{"compound": "B2NP", "space_group": "P-6m2", "method": "LDA", "computed electronic band gap [eV]": 0.36}
{"compound": "HgBr", "space_group": "P63mc", "method": "rSCAN", "computed electronic band gap [eV]": 0.00}
{"compound": "WMoGe2Si2", "space_group": "Cmmm", "system": "shear strain of +2.25% between the [100] and [010] directions", "method": "PBE", "computed electronic band gap [eV]": 0.00}
{"compound": "ordered W0.25Mo0.75O3", "space_group": "Pm", "system": "+0.5% isotropic strain within the (001) plane", "method": "LDA", "computed electronic band gap [eV]": 1.37}
{"compound": "Ga2NP", "space_group": "P3m1", "system": "on the lattice of Al2NP", "method": "PBE+D4", "computed electronic band gap [eV]": 0.00}
{"compound": "VSeTe", "system": "sheet, +2% uniaxial strain along a shortest lattice vector", "method": "r2SCAN+rVV10", "computed electronic band gap [eV]": 0.50}
{"compound": "VWS4", "space_group": "P-6m2", "method": "PBE+D3(BJ)", "computed electronic band gap [eV]": 0.00}
{"compound": "MnFe4", "space_group": "I4/mmm", "system": "+2% isotropic strain within the (001) plane", "method": "SCAN", "computed electronic band gap [eV]": 0.00}
{"compound": "ordered W0.25Mo0.75Te2", "space_group": "Pmm2", "system": "ε_[001] = -1%, uniaxial", "method": "HSE06@PBE", "computed electronic band gap [eV]": 1.10}
{"compound": "LiNbO3", "space_group": "C2/m", "system": "ε_[010] = +1%, uniaxial", "method": "PBE0@PBE", "computed electronic band gap [eV]": 6.34, "experiment": "unstrained LiNbO3 (trigonal, R3c): band gap = 4.2 eV (single crystal)"}
{"compound": "YSb", "space_group": "P63/mmc", "method": "PBEsol", "computed electronic band gap [eV]": 0.00}
{"compound": "SbSeBr", "space_group": "Pnma", "method": "GW (G0W0 from PBE)", "remark": "doubtful: the step to a band edge, which was taken from another method's bands, may not hold here", "computed electronic band gap [eV]": 1.85, "experiment": "band gap = 1.84 eV (SbSI type)"}